r2SCAN with HSE06 band edges gives CoSi₂ on top of AlGaAs₂(110) (remark: this method failed a lab check: a barrier's change between two contacts on one III–V crystal; this method failed a lab check: a barrier's change between two nitrides or other such compounds on Si or Ge) a Schottky barrier Φn of 0.93 eV and a Schottky barrier Φp of 0.81 eV. r2SCAN+rVV10 gives the cubic MgAg(100)/orthorhombic Cu₂GeTe₃(010) interface an ideal work of separation (W_sep) of 1.10 J/m^2, a closest atomic contact across the interface of 2.66 Å and a work function of MgAg minus that of Cu₂GeTe₃ of -1.20 eV. r2SCAN gives a-La₀.₇Si₀.₃O₁.₆₅ on 1L MoSe₂ (remark: a learned potential made the glass; this method failed its lab check) a gate dielectric density of 5.313 g/cm3 and an electronic contribution to the insulator's dielectric constant of 3.626. r2SCAN+rVV10 with HSE06 band edges predicts that the 2D heterostructure PtSe₂/SnS₂ (remark: this method failed a lab check: barrier for holes) has a valence-band offset (SnS₂ minus PtSe₂) of -1.532 eV. r2SCAN+rVV10 with HSE06 band edges predicts that a hexagonal Hf(0001) contact to monoclinic AlGa₃N₄(010) [wurtzite (11-20)] (remark: this method failed a lab check: a barrier's change between two metals on one substrate) has a Schottky barrier Φn of 0.88 eV and a Schottky barrier Φp of 2.85 eV. r2SCAN+rVV10 with HSE06 band edges gives a cubic ZrMo₂(100) contact to hexagonal GaN(112̄0) (remark: this method failed a lab check: a barrier's change between two metals on one substrate) a Schottky barrier Φn of 1.03 eV and a Schottky barrier Φp of 2.17 eV. r2SCAN gives RhSn on AlP(110) a specific interfacial energy of 0.95 J/m^2. r2SCAN with HSE06 band edges predicts that CoAl on top of ZnO(0001) (remark: this method failed its lab check) has a Schottky barrier Φn of -1.09 eV and a Schottky barrier Φp of 3.59 eV.